Simulation summary

wurtzite AlN in P6_3mc, gallium substituting for aluminum neighboring lithium substituting for aluminum (GaAl–LiAl), charge -1, spin 1/2, about Cs symmetry, nucleus: N with 3 Al at 1.82 to 1.84 Å and 1 Li at 1.95 Å, 3.36 Å from the atom with the most spin by r2SCAN on HSE06 geometries → ¹⁴N quadrupole coupling constant e²qQ/h -0.57 MHz, N↑ − N↓ in the atom's Voronoi cell 0.031 electrons
h-BN, nitrogen antisite on the boron site neighboring a missing boron atom (NB–VB), at the measured lattice, charge -2, spin 1/2, about C1 symmetry, nucleus: N with 1 N at 1.29 Å and 1 B at 1.43 Å, 1.29 Å from the atom with the most spin by r2SCAN on HSE06 geometries → ¹⁴N quadrupole coupling constant e²qQ/h -5.38 MHz, N↑ − N↓ in the atom's Voronoi cell 0.260 electrons